DFT results

Compound & Space group & System & Method & Remark & Density of states within about 0.2 eV of the Fermi level [states/eV per atom] \\
\hline
AlAg$_5$ & P$\bar{6}$2m & (10$\bar{1}$0) face, film thickness 8.6 Å & PBEsol & doubtful & 0.379 \\